First-principles data

α-cristobalite SiO2(101) with 4.9 single silanols per nm², band of the bend of OH bonded to Hf (one mode per cell) at the reacting site after the step Hf-O-H* + ZnEt2 → Hf-O-ZnEt* + C2H6 (earlier: HfCl4 binds at O-H and loses Cl as HCl, then H2O replaces the grafted group's Cl with OH, releasing HCl (three times)), 1.6 nm² cell; PBEsol (remark: not checked against measurements; another conformer than in r2SCAN+rVV10; the product may have lower forms; less sure, as it couples to atoms that were held); infrared intensity (per cell, field normal to the surface) 13 km/mol
Si(001)-(2×1):H surface (termination intact outside the sites involved), band of the antisymmetric Ge-H stretch of GeH3 bonded to Ge (2 modes per cell) at the reacting site after the step Ge2H6(g) → Ge2H5* + H* (at the two atoms of one dimer (bare Si and bare Ge)), computational cell 2.4 nm² in area; rev-vdW-DF2 (remark: not checked against measurements; the product may have lower forms); infrared intensity (per cell, field normal to the surface) 72 km/mol
β-Si3N4(10-10) with 4.5 NH2/nm² and 4.5 NH/nm², band of the free N-H stretch of hydrogen-bonded NH2 bonded to Hf and Si (one mode per cell) at the reacting site after the step N-H* + HfCl4 → N-HfCl3* + HCl, computational cell 1.3 nm² in area; r2SCAN+rVV10 (remark: not checked against measurements; the product may have lower forms); infrared intensity (per cell, field normal to the surface) 0.4 km/mol
Ru(0001) with no preadsorbed species, band of the torsion of CH3 bonded to N (6 modes per cell) at the reacting site after the step Ti(NMe2)4 → Ti(NMe2)3* + NMe2*, computational cell 1.0 nm² in area; r2SCAN+rVV10 (remark: not checked against measurements; the product may have lower forms); infrared intensity (per cell, field normal to the surface) 7.0 km/mol
surface-hydroxylated α-Al2O3(0001) with bridge-bonded OH at an areal density of 15.3 nm⁻², band of the antisymmetric Al-C stretch of CH3 bonded to Al (mixed with the rock of CH3 bonded to Al; the higher in wavenumber of 2 such; 2 modes per cell) at the reacting site after the step O-SiMe3* + Al2Me6 → O-Al2Me5* + SiMe4 (earlier: SiMe3(NMe2) binds at O-H and loses NMe2 as HNMe2), computational cell 1.4 nm² in area; PBEsol (remark: not checked against measurements; the product may have lower forms; rough, from few k-points); infrared intensity (per cell, summed over both in-plane directions) 56 km/mol
aminated monoclinic HfO2(001), with 3.8 bridging NH2 and 3.8 bridging OH per nm², band of the antisymmetric Hf-O stretch of OH bonded to two Hf (4 modes per cell), 1.1 nm² cell; rev-vdW-DF2 (remark: not checked against measurements; less sure, as it couples to atoms that were held); infrared intensity (per cell, field normal to the surface) 2.9 km/mol
amorphous InGaZnO4 with 6.9 OH per nm², band of the symmetric In-O stretch of OH bonded to In and Zr (mixed with the Zr-O stretch of OH bonded to In and Zr; antisymmetric Zn-O stretch of O bonded to two Zn and Zr; one mode per cell) at the reacting site after the step O-ZrCl3* + H2O → O-ZrCl2(OH)* + HCl (earlier: ZrCl4 binds at O-H and loses Cl as HCl), 1.2 nm² cell; rev-vdW-DF2 (remark: not checked against measurements; one small patch, and a learned potential made the glass; other bonds also changed, which the equation doesn't show; the product may have lower forms; less sure, as it couples to atoms that were held); infrared intensity (per cell, field normal to the surface) 1.8 km/mol
Cu(111) with no preadsorbed species, band of the skeletal bend at NH bonded to C and two Cu (mixed with the bend of NH bonded to C and two Cu; one mode per cell) at the reacting site after the step aniline → NHPh* + H* (aniline dissociates at a bond to H), computational cell 0.9 nm² in area; rev-vdW-DF2 (remark: not checked against measurements; the product may have lower forms); infrared intensity (per cell, field normal to the surface) 1.4 km/mol